DFT results

- hydrogenated amorphous SiC with 42 atomic percent hydrogen (simulated as Si40C44H60), reaction Si-C + HCl → Si-Cl + H-C of one molecule with one Si-C bond, at one 1.95 Å bond picked as typical, with the attacked Si bonded to 1 H and 3 C, and the leaving C to 4 Si at angles of 108°, 109° and 110° to the bond: transition-state theory on r2SCAN+rVV10 (remark: not checked against measurements; the glass is a bond-switching model; the highest of 2 saddles; a higher saddle may lie on the way; no tunnelling or back reaction) common logarithm of the preexponential factor A in s⁻¹ (T = 25 °C, zero-point contribution included) 14.0, log10(k/s⁻¹) at 400 °C, with the molecule already next to the bond -3.5, log10 of the rate in s⁻¹, normalized per bond, at the equilibrium gas loading for 1 bar and 400 °C -16.6, common logarithm of the preexponential factor A in s⁻¹ (T = 400 °C, zero-point contribution included) 13.3, log10(k/s⁻¹) at 900 °C, with the molecule already next to the bond 3.4, log10 of the rate in s⁻¹, normalized per bond, at the equilibrium gas loading for 1 bar and 900 °C -7.1
- WO3 glass, reaction W-O + HBr → W-Br + H-O of one molecule with one W-O bond, at one 1.7 Å bond picked for a low transition state, with the attacked W bonded to 5 O, and the leaving O to 1 W: transition-state theory on r2SCAN+rVV10 (remark: not checked against measurements; a learned potential made the glass; its cells are open ones, with large voids; rough, as the saddle's unstable mode wasn't resolved; the attacked bond doesn't fully break; no tunnelling or back reaction) common logarithm of the preexponential factor A in s⁻¹ (T = 25 °C, zero-point contribution included) 12.5, common logarithm of the preexponential factor A in s⁻¹ (T = 400 °C, zero-point contribution included) 12.1, common logarithm of the preexponential factor A in s⁻¹ (T = 900 °C, zero-point contribution included) 11.9
- GeS2 glass, reaction S-S + HBr → S-Br + H-S of one molecule with one S-S bond, at one 2.05 Å bond picked for a low transition state, with the attacked S bonded to 1 S and 1 Ge, and the leaving S to 1 S and 1 Ge at an angle of 101° to the bond: transition-state theory on r2SCAN+rVV10 (remark: not checked against measurements; a learned potential made the glass; other bonds change too; the highest of 2 saddles; no tunnelling or back reaction) common logarithm of the preexponential factor A in s⁻¹ (T = 25 °C, zero-point contribution included) 13.2, log10(k/s⁻¹) at 400 °C, with the molecule already next to the bond 5.2, log10 of the rate in s⁻¹, normalized per bond, at the equilibrium gas loading for 1 bar and 400 °C 1.4, common logarithm of the preexponential factor A in s⁻¹ (T = 400 °C, zero-point contribution included) 13.1, log10(k/s⁻¹) at 900 °C, with the molecule already next to the bond 8.5, log10 of the rate in s⁻¹, normalized per bond, at the equilibrium gas loading for 1 bar and 900 °C 3.5
- amorphous SiOCN with 11% H (modelled as Si40O40N18C10H14), reaction Si-C + CH3OH → Si-OCH3 + H-C of one molecule with one Si-C bond, at one 1.91 Å bond picked for a low transition state, with the attacked Si bonded to 1 O and 3 C, and the leaving C to 4 Si at angles of 106°, 107° and 122° to the bond: transition-state theory on r2SCAN+rVV10 (remark: not checked against measurements; the glass is a bond-switching model; no tunnelling or back reaction) common logarithm of the preexponential factor A in s⁻¹ (T = 25 °C, zero-point contribution included) 13.6, log10(k/s⁻¹) at 400 °C, with the molecule already next to the bond -0.5, log10 of the rate in s⁻¹, normalized per bond, at the equilibrium gas loading for 1 bar and 400 °C -4.1, common logarithm of the preexponential factor A in s⁻¹ (T = 400 °C, zero-point contribution included) 12.4, log10(k/s⁻¹) at 900 °C, with the molecule already next to the bond 4.7, log10 of the rate in s⁻¹, normalized per bond, at the equilibrium gas loading for 1 bar and 900 °C -0.5